Computed values

r2SCAN predicts that a (001) thin film of Al5Se8 (approximately 10 Å thick) has a work function of 5.9 eV. HSE06 predicts that the (10-10) surface of Y2RhGa3 (P63/mmc) (4.7 Å film) has a work function of 3.0 eV. mBEEF gives the MnPtCuAl (110) surface (#216) (film thickness 10.6 Å) a work function of 4.7 eV. PBEsol predicts that the FeCo2Ni (11-20) surface (#160) (film thickness 6.2 Å) has a work function of 4.5 eV. PBEsol gives the MoRh3Zn2 (101) surface (#123) (film thickness 8.2 Å) a work function of 4.4 eV. optB88-vdW predicts that the Zr4NiGa (100) surface (#97) (film thickness 10.0 Å) has a work function of 2.8 eV. HSE06 gives the (110) surface of WIr3Co2 (C2/m) (7.6 Å film) a work function of 4.7 eV. r2SCAN gives the La2NiCuGe2 (11-20) surface (#187) (film thickness 4.2 Å) a work function of 3.7 eV. r2SCAN gives the VB3 (001) surface (#12) (film thickness 16.5 Å) a work function of 4.4 eV. PBEsol predicts that the HfZr2MoC4 (010) surface (#12) (film thickness 4.8 Å) has a work function of 3.7 eV. HSE06 gives the Ta3Au2 (001) surface (#139) (film thickness 22.8 Å) a work function of 4.9 eV. HSE06 predicts that a (100) thin film of ZrMnPt2 (approximately 8 Å thick) has a work function of 4.2 eV.